DFT results

the aqueous cleavage of the Sn-O bond of Sn(OH)F2-OSn(OH)3 (a cluster model of SnO2) by HF2⁻, 3 further explicit waters, etchant at 1 mol/L, a path on which the metal first binds the new group by LC-ωPBE-D3(BJ)/SMD//B3LYP-D4 (remark: this method missed its lab check; includes the metal's uptake of water; the metal may hold too few waters; forms with a further bridge, which can be much lower, were left out) → Gibbs free energy of the product complex relative to the separated reactants at 25 °C -176.7 kJ mol⁻¹